DFT results

Task: estimate the DFT-PBEsol result for Cd3Sn2Se2Te3 (No. 160) (remark: without LO-TO splitting).
Answer: highest optical phonon frequency at Γ 148 cm-1